We ran WC on Ti2CrIr in Fm-3m, #225 and found that its density of states within about 0.4 eV of the Fermi level is 0.899 states/eV per atom, its spin polarisation near the Fermi level is -40.13 % and its largest spin moment on one atom is 0.842 μB.
When the neutral Ag vacancy (14-fold site) in CaMg2LaAg4 in R-3m, #166 (32-atom cell) is calculated with HISS, the density of states within about 0.4 eV of the Fermi level is 0.481 states/eV per atom.